r²SCAN run on monoclinic Na3AlH6 (sodium aluminum hexahydride) [P2_1/c] finished: first-neighbor distance r(Al–H) = 1.75 Å, first-neighbor distance r(Na–H) = 2.21 Å
r²SCAN run on Cu2ZnSnS4 [P-42c] finished: first-neighbor distance r(Cu–S) = 2.29 Å, first-neighbor distance r(Zn–S) = 2.34 Å, first-neighbor distance r(Sn–S) = 2.44 Å
r2SCAN+rVV10 run on trigonal MgHgSe2 [P3m1] finished: first-neighbor distance r(Mg–Se) = 2.58 Å, first-neighbor distance r(Hg–Se) = 2.65 Å
r²SCAN run on trigonal Ba3SrSn2O6 [P-3m1] finished: first-neighbor distance r(Sn–O) = 2.03 Å, first-neighbor distance r(Sr–O) = 2.41 Å, first-neighbor distance r(Ba–O) = 2.84 Å